Calculated properties

lanthanum titanium niobium nitride LaTi3NbN5 in Pmmn, No. 59 by DFT (r2SCAN) → atomic volume 11 Å3/atom
sodium beryllium aluminum oxide NaBe2AlO4 in R-3m, No. 166 by DFT (r2SCAN) → atomic volume 8 Å3/atom